First-principles data

Compound, Space group, Method, Electron density-of-states effective mass [m_e], Conduction band effective density of states Nc at 300 K [cm^-3], Energy distance from the lowest conduction band to the next [eV], mh* [m_e], Hole DOS mass mdh [m_e], Effective DOS Nv (T = 300 K) [cm^-3]
tetragonal ordered Mg0.5Zn0.5Te, P-4m2, r2SCAN+rVV10, 0.17, 1.7e+18, 0.68, 0.70, 1.9, 6.3e+19
full-Heusler Sr2AuBi, -, r2SCAN+rVV10, 1.2, 3.1e+19, 1.01, 0.18, 0.85, 2e+19